Task: estimate the PBEsol ΔSCF on r²SCAN geometries result for the Te_O defect in monoclinic hafnia (charge +2, on the O site with 3 Hf at 2.04 to 2.14 Å, atom: O with 3 Hf at 2.09 to 2.26 Å and 1 Te at 2.21 Å, 2.2 Å from the defect) (remark: such values missed their lab check).
Answer: oxygen 1s core-electron binding energy minus its value at the same site in the defect-free lattice 0.67 eV and O 1s core-level shift with respect to the site-averaged pristine bulk value 0.43 eV